Calculations on Ti3Nb3C4Si2 (space group P3m1) with SevenNet-l3i5 (machine-learned potential) (remark: without LO-TO splitting) yield a highest-frequency Γ mode without LO–TO splitting of 628 1/cm.